Calculated properties

* [Co(NH3)(H2O)5]³⁺ complex in water, octahedral, singlet: ωB97M-V/SMD//B3LYP-D4 with no outer waters Wiberg bond order from Co to ammonia 0.54, lowest Wiberg bond order from Co to water 0.29, highest Wiberg bond order from Co to water 0.35